Relaxed structures from a DFT study of an ordered monolayer of the phosphonic acid C8H19O3P (R-PO(OH)2 → RPO3H* + H*, R = octyl, H* on a surface anion) on bare β-Ga2O3(010)

They can include metastable forms, forms that only their symmetry keeps from distorting, and reference structures, such as a clean host or a free molecule. Many lattices were held, and may come from another functional. Learned potentials proposed many of the starting structures, and made any amorphous part.

A slab (24 C, 24 Ga, 57 H, 45 O and 3 P atoms), relaxed in rev-vdW-DF2 with the first 20 atoms held:
153
Lattice="2.8843 11.8541 0 -5.7975 0 0 0 0 42" pbc="T T F"
O -4.342 0.069 1.014
O -4.298 3.641 1.036
O -1.664 3.983 1
O -1.263 7.878 1
O 1.372 8.219 1.035
O 1.416 11.791 1.014
Ga -4.383 1.8 1.404
Ga -0.049 4.481 1.366
Ga -2.877 7.38 1.366
Ga 1.456 10.06 1.404
Ga -1.458 0.983 2.488
Ga -2.792 4.064 2.471
Ga -0.135 7.796 2.471
Ga -1.469 10.877 2.488
O 0.099 5.854 2.574
O -3.025 6.006 2.574
O 0.068 2.008 2.723
O -2.979 2.07 2.684
O 0.053 9.79 2.684
O -2.995 9.852 2.723
O -1.493 0.038 4.143
O -1.639 4.063 4.13
O -1.299 7.786 4.102
O 1.293 7.972 4.138
O -1.439 11.844 4.144
O -4.227 3.881 4.162
Ga -0.003 4.899 4.203
Ga -2.933 6.95 4.19
Ga 1.53 9.964 4.25
Ga -4.47 1.913 4.279
Ga -0.132 7.809 5.646
Ga -1.443 1.055 5.692
O -3.023 2.078 5.739
Ga -2.789 4.045 5.711
O -3.009 5.948 5.722
O 0.035 5.89 5.749
O 0.09 9.794 5.678
Ga -1.485 10.818 5.689
O 0.148 1.982 5.81
O -3.076 9.891 5.751
O -1.519 0.03 7.244
Ga -2.988 6.999 7.24
O -1.4 7.882 7.158
O 1.238 7.973 7.225
O -4.23 3.879 7.33
O -1.616 4.056 7.301
Ga 0.011 4.88 7.306
Ga 1.448 9.964 7.261
O -1.389 11.818 7.263
Ga -4.375 1.899 7.352
Ga -0.319 7.936 8.709
O 0.079 9.754 8.687
O -3.005 9.898 8.675
Ga -1.515 1.016 8.813
O 0.186 1.687 8.838
O -2.967 2.118 8.79
O -3.002 5.965 8.809
O 0.103 6.088 8.804
Ga -1.427 10.825 8.822
Ga -2.762 3.997 8.901
H -3.938 6.049 9.145
H -0.413 5.534 9.509
H -3.356 9.373 9.465
H 0.44 1.857 9.831
O -0.953 4.246 10.119
O -1.564 0.004 10.37
O -4.153 4.317 10.385
O -1.342 7.943 10.358
O 1.907 8.281 10.523
O -1.221 11.473 10.555
P 0.28 3.805 11.024
H -3.295 5.588 11.166
P -2.613 7.756 11.214
O 0.306 2.317 11.287
H 0.953 9.387 11.329
P 0.149 11.471 11.288
O -2.79 6.266 11.713
O 0.479 10.069 11.92
H -3.07 1.743 12.18
H 0.025 5.823 12.264
H -2.429 9.714 12.505
C 0.162 4.764 12.555
C -2.875 0.762 12.652
C -2.407 8.641 12.769
H -1.918 4.311 12.976
H -4.948 0.393 13.106
H -1.879 0.812 13.13
H -4.652 4.696 13.055
H 1.318 8.157 13.241
H -1.402 8.439 13.176
C -0.953 4.33 13.511
C -3.987 0.429 13.651
C -3.522 8.296 13.772
H -0.761 3.3 13.864
H -0.931 11.284 14.093
H -3.298 7.324 14.245
H -4.22 2.475 14.304
H -1.145 6.325 14.305
H 1.925 10.348 14.338
C -1.043 5.293 14.696
C -4.075 1.477 14.761
C 2.084 9.373 14.838
H -3.152 5.032 15.096
H -0.37 1.16 15.207
H -0.019 8.99 15.156
H -3.109 1.525 15.303
H -0.085 5.279 15.254
H -2.787 9.479 15.436
C -2.196 5.013 15.657
C -5.203 1.199 15.753
C 0.902 9.086 15.765
H -2.106 3.988 16.068
H -5.067 0.192 16.195
H 1.044 8.103 16.256
H 0.533 11.142 16.335
H 0.372 3.243 16.431
H -2.31 7.049 16.385
C -2.259 6.024 16.804
C 0.698 10.163 16.829
C 0.501 2.235 16.872
H 1.414 5.853 17.178
H -1.399 9.773 17.205
H -1.598 1.934 17.307
H -4.335 2.268 17.421
H -1.312 5.983 17.376
H 1.632 10.277 17.414
C -3.437 5.809 17.753
C -0.459 9.872 17.784
C -0.636 1.961 17.857
H -3.39 4.787 18.177
H -0.51 0.95 18.291
H -0.298 8.888 18.267
H -3.688 0.068 18.38
H -0.84 3.998 18.55
H -3.528 7.85 18.463
C -3.491 6.83 18.891
C -0.642 10.94 18.863
C -0.728 2.988 18.986
H 0.164 6.683 19.274
H -2.752 10.554 19.268
H -2.848 2.705 19.42
H 0.298 11.039 19.438
H 0.228 3.003 19.542
H -2.549 6.779 19.469
C 1.117 6.617 19.826
C -1.797 10.635 19.816
C -1.881 2.711 19.951
H 1.156 5.621 20.297
H -1.636 9.678 20.339
H -1.766 1.727 20.434
H 1.091 7.369 20.631
H -1.915 11.421 20.579
H -1.939 3.472 20.745

A slab (24 C, 24 Ga, 57 H, 45 O and 3 P atoms), relaxed in rev-vdW-DF2 with the first 20 atoms held:
153
Lattice="2.8843 11.8541 0 -5.7975 0 0 0 0 42" pbc="T T F"
O -4.342 0.069 1.014
O -4.298 3.641 1.036
O -1.664 3.983 1
O -1.263 7.878 1
O 1.372 8.219 1.035
O 1.416 11.791 1.014
Ga -4.383 1.8 1.404
Ga -0.049 4.481 1.366
Ga -2.877 7.38 1.366
Ga 1.456 10.06 1.404
Ga -1.458 0.983 2.488
Ga -2.792 4.064 2.471
Ga -0.135 7.796 2.471
Ga -1.469 10.877 2.488
O 0.099 5.854 2.574
O -3.025 6.006 2.574
O 0.068 2.008 2.723
O -2.979 2.07 2.684
O 0.053 9.79 2.684
O -2.995 9.852 2.723
O -1.494 0.018 4.131
O -4.215 3.9 4.141
O -1.629 4.085 4.119
O -1.299 7.779 4.121
O -1.43 11.835 4.138
Ga -4.45 1.914 4.24
Ga 0.008 4.916 4.21
Ga -2.934 6.94 4.223
O 1.291 7.961 4.152
Ga 1.533 9.941 4.25
Ga -1.439 1.06 5.656
O 0.147 1.988 5.732
O -3.015 2.085 5.681
Ga -2.781 4.062 5.682
Ga -0.154 7.805 5.687
O 0.097 9.773 5.699
O -3.067 9.875 5.75
Ga -1.477 10.805 5.677
O 0.055 5.904 5.763
O -2.979 5.965 5.787
O -1.505 0.051 7.217
Ga -4.388 1.889 7.232
O -1.545 3.991 7.242
O -1.404 11.826 7.232
O -4.21 3.889 7.257
Ga 0.037 4.912 7.332
O -1.38 7.835 7.251
O 1.284 7.971 7.316
Ga 1.486 9.97 7.264
Ga -2.975 6.926 7.391
O 0.118 1.846 8.698
O -3.045 2.076 8.671
O 0.118 9.811 8.67
O -3.035 10.089 8.719
Ga -1.539 1.049 8.763
Ga -2.72 3.928 8.762
Ga -0.24 7.957 8.774
Ga -1.384 10.848 8.812
O -3.02 5.78 8.883
O -0.009 6.047 8.862
H 0.421 2.561 9.333
H -3.374 9.531 9.512
H 0.513 5.57 9.564
H -2.951 6.061 9.934
O 0.831 3.939 10.21
O -1.378 8.244 10.311
O -1.707 3.702 10.427
O -1.526 0.32 10.502
O 1.897 8.587 10.548
O -1.164 11.64 10.5
P -0.352 3.713 11.159
P -2.634 7.89 11.17
O -2.86 6.388 11.275
H 1.065 9.536 11.297
P 0.144 11.625 11.327
H -0.524 1.52 11.383
O -0.178 2.3 11.896
O 0.522 10.23 11.894
H -0.428 5.871 12.124
H -3.24 1.846 12.28
C -0.305 4.856 12.542
H -2.373 9.734 12.613
C -2.988 0.864 12.723
C -2.426 8.646 12.795
H 0.72 4.794 12.954
H -2.368 4.678 13.129
H -5.02 0.28 13.207
H -2.009 0.975 13.222
H 1.262 8.235 13.171
H -1.449 8.353 13.215
C -1.375 4.564 13.599
C -4.061 0.439 13.729
C -3.594 8.312 13.742
H -1.287 3.514 13.936
H -3.434 7.317 14.191
H -0.899 11.33 14.196
H -4.438 2.484 14.302
H 1.901 10.356 14.348
H -1.307 6.544 14.472
C -4.237 1.516 14.801
C -1.277 5.491 14.81
C 2.022 9.368 14.833
H -0.094 9.038 15.121
H -0.52 1.135 15.252
H -3.281 1.644 15.348
H -3.374 5.287 15.286
H -0.294 5.362 15.306
H -2.853 9.436 15.444
C 0.822 9.107 15.742
C -5.355 1.222 15.797
C -2.401 5.248 15.818
H -2.322 4.219 16.221
H 0.931 8.12 16.233
H -5.186 0.236 16.272
H 0.497 11.171 16.308
H 0.171 3.284 16.397
H -2.478 7.279 16.558
C 0.635 10.19 16.805
C 0.319 2.297 16.878
C -2.424 6.252 16.969
H -1.472 9.846 17.171
H -1.775 1.988 17.327
H -4.518 2.371 17.426
H 1.258 6.053 17.364
H 1.569 10.284 17.394
H -1.466 6.202 17.525
C -0.534 9.932 17.755
C -0.811 2.04 17.872
C -3.589 6.03 17.933
H -0.397 8.951 18.249
H -3.728 0.142 18.322
H -0.675 1.044 18.337
H -3.523 5.012 18.364
H -1.029 4.097 18.502
H -3.718 8.073 18.627
C -0.7 11.018 18.819
C -0.908 3.101 18.969
C -3.655 7.057 19.063
H -2.816 10.67 19.225
H -3.024 2.815 19.42
H 0.24 11.108 19.395
H 0.05 3.141 19.521
H 0.005 6.864 19.458
H -2.709 7.032 19.636
C -1.863 10.747 19.774
C -2.055 2.844 19.946
C 0.962 6.824 20.006
H -1.718 9.798 20.316
H -1.93 1.876 20.458
H 1.026 5.831 20.482
H -1.971 11.55 20.521
H -2.117 3.628 20.718
H 0.922 7.58 20.806

A slab (24 C, 24 Ga, 57 H, 45 O and 3 P atoms), relaxed in rev-vdW-DF2 with the first 20 atoms held:
153
Lattice="2.8843 11.8541 0 -5.7975 0 0 0 0 42" pbc="T T F"
O -4.342 0.069 1.014
O -4.298 3.641 1.036
O -1.664 3.983 1
O -1.263 7.878 1
O 1.372 8.219 1.035
O 1.416 11.791 1.014
Ga -4.383 1.8 1.404
Ga -0.049 4.481 1.366
Ga -2.877 7.38 1.366
Ga 1.456 10.06 1.404
Ga -1.458 0.983 2.488
Ga -2.792 4.064 2.471
Ga -0.135 7.796 2.471
Ga -1.469 10.877 2.488
O 0.099 5.854 2.574
O -3.025 6.006 2.574
O 0.068 2.008 2.723
O -2.979 2.07 2.684
O 0.053 9.79 2.684
O -2.995 9.852 2.723
O -1.631 4.067 4.11
O -1.292 7.787 4.111
O 1.294 7.97 4.14
O -1.439 11.836 4.141
O -1.489 0.036 4.152
O -4.222 3.888 4.152
Ga 0.001 4.909 4.207
Ga -2.928 6.953 4.202
Ga -4.465 1.906 4.26
Ga 1.528 9.96 4.251
Ga -1.454 1.049 5.708
O -3.035 2.068 5.705
Ga -2.795 4.054 5.657
O -2.974 5.966 5.749
Ga -0.121 7.801 5.659
O 0.101 9.8 5.688
Ga -1.482 10.808 5.682
O 0.135 1.992 5.772
O 0.055 5.883 5.758
O -3.071 9.874 5.753
O -1.597 4.037 7.226
O -1.322 7.857 7.213
O 1.282 7.952 7.225
O -1.462 0.054 7.296
Ga -4.429 1.876 7.294
O -4.205 3.903 7.283
Ga 0.018 4.895 7.338
Ga -2.929 6.996 7.298
Ga 1.485 9.974 7.27
O -1.491 11.796 7.27
O 0.142 9.804 8.649
O -3.065 2.038 8.658
O -0.003 2.171 8.71
Ga -2.786 3.959 8.695
Ga -0.113 7.873 8.709
O -2.955 9.701 8.674
O 0.067 5.973 8.841
Ga -1.42 10.721 8.787
Ga -1.532 1.075 8.859
O -2.915 5.931 8.852
H -3.297 9.189 9.465
H 0.41 2.273 9.62
H -3.455 6.354 9.566
H -0.171 5.596 9.821
O -1.092 0.137 10.438
O 1.598 7.996 10.367
O -1.461 11.598 10.4
O -2.335 3.719 10.488
O -0.879 8.157 10.517
O -0.37 5.213 11.133
H 0.814 10.645 11.053
P -5.507 0.407 11.195
O -5.244 1.893 11.343
P 0.442 8.441 11.291
P -1.557 4.413 11.642
O 0.57 9.957 11.732
H -3.232 6.049 11.921
H -0.385 2.698 12.21
C -2.746 5.34 12.612
H -2.857 10.348 12.577
O -1.095 3.299 12.656
H 0.364 6.582 12.711
H -3.762 3.412 12.831
C -2.715 11.424 12.782
C 0.462 7.66 12.903
H 1.021 4.795 13.147
H -1.861 0.114 13.203
H -1.706 11.537 13.222
C -3.762 4.406 13.31
H -2.192 5.944 13.349
H 1.465 7.843 13.332
H -1.619 8.048 13.363
C -0.889 0.101 13.726
C -0.635 8.139 13.86
H -0.671 1.146 14.006
H -0.503 9.211 14.088
H 1.767 10.035 14.699
C -3.533 4.258 14.813
H -0.644 6.242 14.91
H -2.515 3.87 15.01
C 1.88 11.099 14.987
H -4.423 2.305 15.113
H 0.214 3.637 15.08
C -0.63 7.323 15.154
H -3.588 5.259 15.286
H -0.237 11.398 15.318
C -4.583 3.347 15.455
H -2.751 7.491 15.519
H -2.972 11.16 15.562
H 0.325 7.494 15.691
C 0.71 11.501 15.886
H -2.092 0.719 16.149
C -1.804 7.642 16.076
H -1.784 8.714 16.352
H 0.611 9.587 16.892
C -4.596 3.394 16.983
H -1.796 5.714 17.06
H -0.894 2.903 17.155
C 0.633 10.662 17.162
H 0.185 1.508 17.313
H -4.702 4.449 17.308
C -1.824 6.786 17.342
H -3.622 3.046 17.381
H -1.504 10.823 17.473
C 0.068 2.573 17.598
H -3.964 6.829 17.641
H 1.564 10.806 17.744
H -0.9 6.972 17.923
C -0.57 10.982 18.048
C -3.045 7.046 18.222
H -3.442 0.202 18.316
H -3.095 8.123 18.476
H -0.611 9.067 19.048
C -0.018 2.686 19.12
H -2.152 2.283 19.307
H -2.996 5.147 19.254
C -0.613 10.138 19.324
H -0.104 3.753 19.398
H -1.126 0.837 19.459
C -3.06 6.221 19.51
H -4.869 2.329 19.568
C -1.195 1.908 19.709
H -2.765 10.259 19.662
H 0.576 6.221 19.8
H 0.317 10.305 19.899
H -2.153 6.452 20.099
C -1.823 10.442 20.206
C 1.492 6.476 20.359
H -1.826 11.497 20.526
H 1.419 7.539 20.645
H -1.235 1.995 20.806
H -1.834 9.815 21.111
H -4.3 5.878 21.283

A slab (16 C, 24 Ga, 38 H, 42 O and 2 P atoms), relaxed in rev-vdW-DF2 with the first 20 atoms held:
122
Lattice="2.8843 11.8541 0 -5.7975 0 0 0 0 42" pbc="T T F"
O -4.342 0.069 1.014
O -4.298 3.641 1.036
O -1.664 3.983 1
O -1.263 7.878 1
O 1.372 8.219 1.035
O 1.416 11.791 1.014
Ga -4.383 1.8 1.404
Ga -0.049 4.481 1.366
Ga -2.877 7.38 1.366
Ga 1.456 10.06 1.404
Ga -1.458 0.983 2.488
Ga -2.792 4.064 2.471
Ga -0.135 7.796 2.471
Ga -1.469 10.877 2.488
O 0.099 5.854 2.574
O -3.025 6.006 2.574
O 0.068 2.008 2.723
O -2.979 2.07 2.684
O 0.053 9.79 2.684
O -2.995 9.852 2.723
O -1.622 4.068 4.092
O -1.297 7.806 4.112
O 1.296 7.986 4.134
O -1.446 11.826 4.134
O -1.49 0.043 4.185
O -4.229 3.876 4.156
Ga 0.005 4.913 4.207
Ga -2.931 6.963 4.188
Ga 1.526 9.973 4.244
Ga -4.484 1.893 4.272
Ga -2.786 4.031 5.629
O -3.037 2.061 5.705
O -2.98 5.949 5.712
O 0.072 5.92 5.74
Ga -0.127 7.822 5.669
O 0.094 9.804 5.673
Ga -1.494 10.796 5.667
Ga -1.472 1.013 5.802
O 0.124 1.945 5.795
O -3.09 9.89 5.79
O -1.573 4.052 7.161
Ga -2.924 7.001 7.234
O -1.322 7.87 7.229
O 1.307 7.989 7.214
Ga 1.404 9.997 7.241
O -1.389 11.792 7.213
Ga -4.426 1.867 7.3
O -4.274 3.872 7.279
Ga 0.02 4.941 7.313
O -1.484 0.041 7.423
O -2.996 2.157 8.61
O 0.134 9.749 8.63
Ga -2.755 3.99 8.65
O -3.054 5.873 8.723
Ga -0.116 7.91 8.81
Ga -1.22 10.971 8.846
O 0.229 1.485 8.89
O -0.015 5.988 8.891
Ga -1.615 1.039 9.14
O -2.846 10.039 9.186
H -0.616 5.505 9.543
H -3.517 6.348 9.464
H -5.244 2.112 9.634
O 1.705 7.92 9.986
O -1.545 4.231 10.114
O -0.117 11.81 10.125
O -1.531 8.116 10.225
P -2.895 8.841 10.265
H -3.364 0.693 10.665
O 0.698 3.223 10.78
O -1.448 1.837 10.988
P -0.793 3.243 11.101
H -2.442 11.577 11.397
H -0.784 5.969 11.918
C -3.166 9.609 11.88
H 1.565 9.903 11.882
H -1.21 10.519 12.13
C -2.274 10.815 12.18
H -3.045 8.81 12.635
C -1.117 3.976 12.717
H 0.624 5.267 12.725
H -2.214 4.032 12.831
C -0.475 5.371 12.794
H -4.693 1.556 12.873
H -0.359 8.08 13.212
H -0.73 3.311 13.507
C -2.561 11.488 13.522
H 2.171 11.788 13.553
H -3.498 0.573 13.726
C -4.566 0.87 13.733
C -0.843 6.147 14.057
H -1.939 6.304 14.085
H 0.967 7.324 14.105
C -0.128 7.497 14.126
H -4.252 3.569 14.315
H -2.411 10.767 14.349
H 0.16 10.224 14.569
C -4.877 1.623 15.027
H -0.595 5.551 14.956
H -0.161 1.863 15.056
H -2.991 2.68 15.174
C -4.073 2.913 15.19
C -0.482 8.315 15.367
H -1.566 8.547 15.36
H 1.4 9.368 15.493
C 0.319 9.611 15.478
H -3.857 5.661 15.759
H -2.172 0.489 15.939
H -4.697 0.965 15.897
H -0.309 7.701 16.272
C -4.409 3.675 16.473
H 0.3 3.873 16.5
H -2.554 4.813 16.62
C -3.642 4.989 16.608
C -0.025 10.441 16.715
H -1.098 10.707 16.684
C 0.821 11.708 16.834
H 1.891 11.46 16.931
H -4.199 3.027 17.344
H -3.906 5.523 17.534
H 0.108 9.818 17.618
H -2.349 0.457 17.71

A slab (16 C, 24 Ga, 38 H, 42 O and 2 P atoms), relaxed in rev-vdW-DF2 with the first 20 atoms held:
122
Lattice="2.8843 11.8541 0 -5.7975 0 0 0 0 42" pbc="T T F"
O -4.342 0.069 1.014
O -4.298 3.641 1.036
O -1.664 3.983 1
O -1.263 7.878 1
O 1.372 8.219 1.035
O 1.416 11.791 1.014
Ga -4.383 1.8 1.404
Ga -0.049 4.481 1.366
Ga -2.877 7.38 1.366
Ga 1.456 10.06 1.404
Ga -1.458 0.983 2.488
Ga -2.792 4.064 2.471
Ga -0.135 7.796 2.471
Ga -1.469 10.877 2.488
O 0.099 5.854 2.574
O -3.025 6.006 2.574
O 0.068 2.008 2.723
O -2.979 2.07 2.684
O 0.053 9.79 2.684
O -2.995 9.852 2.723
O -4.23 3.875 4.15
O -1.627 4.067 4.093
O -1.293 7.815 4.113
O 1.303 7.99 4.141
O -1.443 11.825 4.131
O -1.489 0.04 4.189
Ga 0.001 4.908 4.202
Ga -2.924 6.966 4.188
Ga -4.483 1.892 4.268
Ga 1.532 9.973 4.251
Ga -2.797 4.033 5.631
O -3.042 2.052 5.704
O 0.087 5.925 5.728
O -2.957 5.958 5.714
Ga -0.116 7.824 5.666
O 0.105 9.804 5.695
Ga -1.485 10.798 5.662
Ga -1.478 1.009 5.808
O 0.114 1.947 5.778
O -3.082 9.89 5.8
O -1.547 4.045 7.142
O -4.235 3.896 7.228
Ga -2.889 6.991 7.247
O -1.285 7.858 7.237
O 1.337 7.977 7.239
O -1.44 11.798 7.212
Ga -4.455 1.889 7.289
Ga 0.045 4.937 7.292
Ga 1.436 9.986 7.271
O -1.517 0.037 7.444
O -3.055 2.179 8.619
Ga -2.695 3.985 8.639
O -3 5.858 8.743
O 0.166 9.741 8.668
O 0.113 1.661 8.799
Ga -0.063 7.882 8.815
Ga -1.243 10.902 8.795
O 0.038 5.951 8.888
Ga -1.687 1.044 9.137
O -2.852 9.957 9.137
H -3.475 6.317 9.485
H 0.484 2.18 9.586
H -0.534 5.462 9.557
O 1.722 7.887 10.041
O -3.247 0.018 10.108
O -1.464 4.137 10.105
O -1.502 8.034 10.165
P -2.846 8.784 10.256
H -3.683 0.817 10.479
O -1.504 1.726 10.956
O 0.665 3.091 11.003
P -0.845 3.13 11.168
H 1.044 10.653 11.352
H -2.19 10.416 11.847
C -2.929 9.592 11.864
H -3.329 4.356 11.992
H -2.168 5.678 12.207
C 1.466 10.105 12.209
H 0.798 9.24 12.375
H -2.56 8.861 12.606
C -2.554 4.751 12.672
C -1.407 3.734 12.787
H -3.132 0.365 12.86
H 0.847 5.929 13.026
H -0.721 0.008 13.256
H -0.537 4.165 13.312
H -1.727 2.846 13.36
C 1.457 11.027 13.43
H -3.767 7.122 13.555
C 0.07 11.601 13.72
H -0.663 10.773 13.797
C -4.268 6.183 13.862
C -3.218 5.079 14.008
H -1.005 7.286 14.14
H 1.829 10.481 14.319
H -4.535 1.822 14.371
H -3.698 4.164 14.404
H 0.176 8.482 14.695
H -2.461 5.382 14.757
H -2.106 1.385 14.942
C -2.871 0.587 14.996
C -0.327 7.537 14.98
C 0.716 6.431 15.131
H -5.002 0.415 15.332
C -4.241 1.214 15.252
H -2.905 8.607 15.26
H 0.211 5.492 15.43
H -1.747 9.831 15.827
H -0.267 3.22 15.945
H 0.299 11.813 15.863
H 1.401 6.682 15.965
C -2.209 8.861 16.077
C -1.152 7.771 16.247
H -3.568 2.915 16.406
C -4.288 2.083 16.51
H -1.641 6.823 16.542
C 0.114 2.637 16.8
H -0.603 1.822 16.988
H -2.807 8.999 16.992
H -0.472 8.034 17.078
H -3.939 1.488 17.375
H 0.112 3.297 17.682

A slab (16 C, 24 Ga, 38 H, 42 O and 2 P atoms), relaxed in rev-vdW-DF2 with the first 20 atoms held:
122
Lattice="2.8843 11.8541 0 -5.7975 0 0 0 0 42" pbc="T T F"
O -4.342 0.069 1.014
O -4.298 3.641 1.036
O -1.664 3.983 1
O -1.263 7.878 1
O 1.372 8.219 1.035
O 1.416 11.791 1.014
Ga -4.383 1.8 1.404
Ga -0.049 4.481 1.366
Ga -2.877 7.38 1.366
Ga 1.456 10.06 1.404
Ga -1.458 0.983 2.488
Ga -2.792 4.064 2.471
Ga -0.135 7.796 2.471
Ga -1.469 10.877 2.488
O 0.099 5.854 2.574
O -3.025 6.006 2.574
O 0.068 2.008 2.723
O -2.979 2.07 2.684
O 0.053 9.79 2.684
O -2.995 9.852 2.723
O -1.5 0.022 4.144
O -4.217 3.878 4.119
O -1.607 4.052 4.068
O -1.286 7.796 4.133
Ga -4.463 1.88 4.25
Ga 0.013 4.912 4.19
Ga -2.925 6.964 4.225
O 1.301 7.986 4.162
O -1.43 11.816 4.157
Ga 1.538 9.955 4.267
Ga -2.797 4.051 5.564
Ga -1.461 1.031 5.699
O 0.137 1.942 5.746
O -3.034 2.051 5.702
O 0.083 5.901 5.721
Ga -0.125 7.808 5.701
O 0.089 9.795 5.743
Ga -1.478 10.839 5.739
O -2.951 5.96 5.764
O -3.08 9.93 5.79
O -4.215 3.868 7.124
O -1.526 3.968 7.077
O -1.504 0.081 7.318
Ga -4.455 1.901 7.285
Ga 0.03 4.903 7.278
O -1.294 7.721 7.32
O 1.321 7.941 7.257
Ga 1.478 9.977 7.319
O -1.455 11.85 7.342
Ga -2.927 6.883 7.422
Ga -2.784 4.007 8.452
O 0.002 2.24 8.669
O -2.949 9.792 8.689
O 0.098 9.797 8.69
Ga -1.511 1.131 8.848
O -3.022 2.205 8.816
Ga -0.047 7.839 8.774
O -3.015 5.737 8.918
O 0.197 5.861 8.874
Ga -1.415 10.785 8.891
H 1.19 5.788 9.129
H -3.279 9.168 9.417
H 0.361 2.342 9.638
O 1.677 8.023 10.123
O -1.145 0.2 10.433
O -1.528 11.668 10.515
O -0.714 7.976 10.669
H 0.903 10.512 11.13
P -5.589 0.606 11.2
O 0.427 2.101 11.161
P 0.682 8.298 11.268
H -4.296 5.526 11.589
O 0.801 9.789 11.809
H -2.318 9.817 12.375
H 0.076 5.462 12.639
C 1.116 5.829 12.578
C 1.147 7.356 12.719
H -3.744 3.217 12.796
H -3.611 7.688 12.901
C -2.893 11.847 12.894
H -1.051 10.752 13.147
H 1.823 11.725 13.07
C -2.134 10.549 13.181
H -5.43 0.81 13.548
H -2.761 5.491 13.488
H 0.551 7.691 13.581
C -3.814 5.202 13.675
C -3.908 3.682 13.784
H -1.684 8.016 13.893
H -4.94 3.403 14.077
H -3.01 1.058 14.155
H -1.882 3.307 14.44
H 2.235 9.623 14.522
C -2.494 9.91 14.523
H -4.084 5.649 14.652
C -2.913 3.124 14.804
C -1.619 8.684 14.775
H -0.564 9.017 14.823
C -3.09 1.636 15.098
H -1.039 6.062 15.25
H -2.367 10.64 15.344
H -4.116 1.463 15.48
H 0.53 10.846 15.591
H -1.062 1.191 15.701
H -3.008 3.687 15.753
H -2.978 7.509 15.988
C -1.932 7.87 16.028
C -2.084 1.09 16.113
C -0.981 6.679 16.169
H 0.061 7.055 16.217
C 0.532 11.488 16.487
H -0.322 3.988 16.551
H -1.859 8.516 16.924
H -2.109 1.72 17.022
H -0.452 11.381 16.974
H 1.294 11.092 17.177
H -2.278 5.403 17.334
C -1.241 5.786 17.38
C -0.261 4.614 17.457
H 0.778 4.976 17.54
H -0.461 3.968 18.326
H -1.177 6.39 18.303

A slab (8 C, 24 Ga, 19 H, 39 O and 1 P atoms), relaxed in rev-vdW-DF2 with the first 20 atoms held:
91
Lattice="2.8843 11.8541 0 -5.7975 0 0 0 0 42" pbc="T T F"
O -4.342 0.069 1.014
O -4.298 3.641 1.036
O -1.664 3.983 1
O -1.263 7.878 1
O 1.372 8.219 1.035
O 1.416 11.791 1.014
Ga -4.383 1.8 1.404
Ga -0.049 4.481 1.366
Ga -2.877 7.38 1.366
Ga 1.456 10.06 1.404
Ga -1.458 0.983 2.488
Ga -2.792 4.064 2.471
Ga -0.135 7.796 2.471
Ga -1.469 10.877 2.488
O 0.099 5.854 2.574
O -3.025 6.006 2.574
O 0.068 2.008 2.723
O -2.979 2.07 2.684
O 0.053 9.79 2.684
O -2.995 9.852 2.723
O -4.219 3.86 4.144
O -1.605 4.04 4.074
O -1.314 7.818 4.079
O 1.303 8 4.148
O -1.501 0.041 4.158
Ga 0.016 4.906 4.209
Ga -2.933 6.951 4.215
O -1.43 11.824 4.153
Ga -4.474 1.882 4.259
Ga 1.547 9.979 4.268
Ga -2.772 4.033 5.592
Ga -0.139 7.83 5.6
O -3.031 2.036 5.741
O -2.971 5.938 5.738
O 0.045 5.919 5.724
O 0.107 9.831 5.737
Ga -1.466 10.856 5.74
Ga -1.459 0.995 5.751
O 0.149 1.89 5.791
O -3.088 9.992 5.806
O -1.516 3.936 7.119
O -1.397 7.903 7.109
O -4.258 3.894 7.163
O 1.308 7.966 7.164
Ga -4.419 1.915 7.302
Ga 1.491 9.955 7.344
O -1.504 0.067 7.407
Ga 0.002 4.986 7.359
Ga -2.94 6.908 7.366
O -1.397 11.821 7.374
Ga -2.831 4.136 8.469
Ga -0.121 7.754 8.503
O -2.968 9.631 8.735
O 0.101 2.141 8.823
O -3.018 2.294 8.844
O 0.083 9.618 8.811
Ga -1.536 1.192 8.906
O -2.909 5.881 8.884
O 0.022 5.993 8.878
Ga -1.42 10.689 8.872
H -5.145 1.838 9.584
H -3.347 9.594 9.693
O -1.852 11.757 10.348
O -1.438 0.377 10.55
H -1.476 7.854 10.544
H -0.557 5.626 11.165
O 2.352 9.939 11.249
P 2.635 11.416 11.198
H -3.077 6.146 11.251
H 0.158 8.005 11.331
H -2.135 3.823 11.352
H -4.63 4.118 11.541
C -0.896 7.713 11.482
H -3.753 1.778 11.616
C -1.03 6.262 11.931
H -0.458 2.288 12.113
C -2.481 5.813 12.119
C -2.596 4.294 12.249
H -1.34 8.429 12.193
C -4.024 3.781 12.405
C -4.128 2.26 12.535
C 0.003 0.294 12.827
C 0.234 1.815 12.83
H -0.463 6.108 12.868
H -2.921 6.297 13.013
H -1.986 3.945 13.105
H -4.484 4.259 13.291
H -2.073 11.607 13.301
H -0.909 0.032 13.39
H -3.465 1.909 13.35
H -0.058 2.208 13.821
